We ran PET-OMAD-S (machine-learned potential) on ZrPtSn2S8 in C2/m and found that its enthalpy of formation is -0.67 eV atom⁻¹.

We ran PBEsol on Pt₇Ni₄ in P-1 (+2% biaxial strain in the (010) plane, other dimensions held) and found that its density of states N(E) averaged over approximately E_F ± 0.4 eV is 1.515 states/eV per atom, its spin polarization near E_F is -36.89 %, its max. atomic spin moment m_s is 0.789 μ_B and its mean in-plane stress σ_∥ (positive = tensile) is 10.13 GPa.